{"compound": "AlRuTa", "space_group": "Imma", "method": "PET-OMat-S (machine-learned potential)", "compression modulus [GPa]": 203}
{"compound": "VAg3S3Se", "space_group": "R3m", "method": "PET-OMat-S (machine-learned potential)", "compression modulus [GPa]": 24}
{"compound": "LuGeTe", "space_group": "P4/nmm", "method": "PBEsol", "compression modulus [GPa]": 69}
{"compound": "AlCo4Si3", "space_group": "Im-3m", "method": "PBEsol", "compression modulus [GPa]": 229}
{"compound": "LuInN2", "space_group": "I41/amd", "method": "PBEsol", "compression modulus [GPa]": 179}
{"compound": "ZnNiSr2N", "space_group": "P4/mmm", "method": "HSE06", "compression modulus [GPa]": 58}
{"compound": "Pt5Rh", "space_group": "Cmmm", "method": "MACE-MPA-0 (machine-learned potential)", "compression modulus [GPa]": 246}
{"compound": "YAgGa", "space_group": "P63/mmc", "method": "PET-OMAD-S (machine-learned potential)", "compression modulus [GPa]": 76}
{"compound": "TiNb2B4", "space_group": "Immm", "method": "PET-OMAD-S (machine-learned potential)", "compression modulus [GPa]": 234}
{"compound": "GaZr2P", "space_group": "R-3m", "method": "PET-MAD-S 1.6 (machine-learned potential)", "compression modulus [GPa]": 113}
{"compound": "TiCu2Ag", "space_group": "I-4m2", "method": "PET-OMat-S (machine-learned potential)", "compression modulus [GPa]": 125}
{"compound": "ZrO2", "space_group": "P42/nmc", "method": "r2SCAN", "compression modulus [GPa]": 193, "measured": "ZrO2 (ZrO2 type, 7-coordinated, P21/c): bulk modulus 210 GPa"}